{"compound": "Al3.5B0.5C3", "space_group": "R-3m", "system": "random alloy", "method": "r2SCAN meta-GGA", "mean nearest-neighbour Al–C distance [Å]": 2.04, "mean nearest-neighbour B–C distance [Å]": 1.90}